First-principles data

## ordered PbS₀.₅Se₀.₅ (R3̄m, rhombohedral), +1.5% biaxial strain in the (0001) plane
DFT (PBE) results
E_strained − E_unstrained: 2.834 meV per atom
avg. in-plane stress (+ = tension): 1.078 GPa